We ran DFT (r2SCAN) on Mo self-diffusion along the Σ9 (114)[1-10] symmetric tilt grain boundary in bcc Mo (remark: this method missed its lab check) and found that its vacancy migration barrier along [1-10] (Mo vacancy) is 1.08 eV, its vacancy migration barrier along [22-1] (Mo vacancy) is 1.08 eV, its self-interstitial migration barrier along [1-10] (Mo) is 0.51 eV and its self-interstitial migration barrier along [22-1] (Mo) is 0.81 eV.
When Mo self-diffusion along the coincidence interface of Mo(001) with TiN(001) (surface cell ratio 8:9, misorientation 45°, ε1 = -0.7% and ε2 = -0.7% in TiN) is calculated with RPBE (remark: the same calculation in r2SCAN missed its lab check; an idealized interface), the vacancy migration barrier along [010] (Mo vacancy) is 1.57 eV, the vacancy migration barrier along [-100] (Mo vacancy) is 1.57 eV, the self-interstitial migration barrier along [010] (Mo) is 0.69 eV and the self-interstitial migration barrier along [-100] (Mo) is 0.69 eV.